First-principles data

orthorhombic Sb1 Sc1 Te3 (No. 62) by r2SCAN+rVV10 → stiffness matrix element C11 41.4 GPa, stiffness matrix element C12 22.2 GPa, stiffness matrix element C13 20.8 GPa, stiffness matrix element C22 67.1 GPa, stiffness matrix element C23 14.3 GPa, stiffness matrix element C33 33.8 GPa
Mg2Al2Te2Se3 (P-3m1) by r2SCAN+rVV10 → stiffness matrix element C11 86.4 GPa, stiffness matrix element C12 28.9 GPa, stiffness matrix element C13 12.2 GPa, stiffness matrix element C33 48.9 GPa, stiffness matrix element C44 12.4 GPa, stiffness matrix element C14 2.2 GPa
C20H16Cd2N10O16 (P-1) by r2SCAN+rVV10 → stiffness matrix element C11 32.6 GPa, stiffness matrix element C12 25.5 GPa, stiffness matrix element C13 16.5 GPa, stiffness matrix element C22 38.7 GPa, stiffness matrix element C23 22.2 GPa, stiffness matrix element C33 60.3 GPa
triclinic S3 Sb16 Se21 (No. 2) by r2SCAN+rVV10 → stiffness matrix element C24 0.1 GPa, stiffness matrix element C25 0.0 GPa, stiffness matrix element C26 8.3 GPa, stiffness matrix element C34 0.1 GPa, stiffness matrix element C35 -0.1 GPa, stiffness matrix element C36 0.6 GPa